DFT results

With DFT-HSE06, we obtain for Ca2GaIrRuSi [Pmm2] (+4.5% shear strain between [010] and [100]) (remark: without LO-TO splitting) a highest phonon wavenumber at q = 0 (without LO–TO splitting) of 370 1/cm. Calculations on CdO6SnTe [P312] with BEEF-vdW yield a B_0 of 100 GPa. Calculations on CuMgTiZn [F-43m] (at 20 GPa) with DFT-r2SCAN yield an a of 5.932 Å, a calculated density of 6.400 g cm⁻³, an average nearest-neighbor distance ⟨d_NN⟩ of 2.568 Å, a minimum first-shell coordination distance d_min of Mg of 2.568 Å, a d_max from Mg to its first coordination shell of 2.568 Å and a ΔV/V of -13.37 %. With DFT-r2SCAN, we obtain for Li3NaSe4Zr [P-43m] a static k value of 6.0. With DFT-PBEsol, we obtain for Au4Lu [I4/mmm] an enthalpy of formation of -0.47 eV atom⁻¹. With PET-OMat-S (machine-learned potential), we obtain for RbS2Tl3 [P-4m2] (at 0.5 GPa) a volume of 34.4 Å^3/atom. Calculations on KNbTe2 [P63/mmc] with PET-OMat-S+D3(BJ) (machine-learned potential) yield a Hill-averaged shear modulus G_H of 28.81 GPa, a Young's modulus (Voigt–Reuss–Hill average) of 72.67 GPa, a second-order elastic constant C11 of 84.90 GPa, a second-order elastic constant C12 of 38.44 GPa, a second-order elastic constant C13 of 27.45 GPa and a second-order elastic constant C33 of 99.88 GPa. With PET-OMat-S+D3(BJ) (machine-learned potential), we obtain for CrP2 [P-6m2] a Hill-averaged shear modulus G_H of 75.68 GPa, a Young's modulus (Voigt–Reuss–Hill average) of 191.5 GPa, a second-order elastic constant C11 of 157.6 GPa, a second-order elastic constant C12 of 79.33 GPa, a second-order elastic constant C13 of 105.0 GPa and a second-order elastic constant C33 of 492.2 GPa.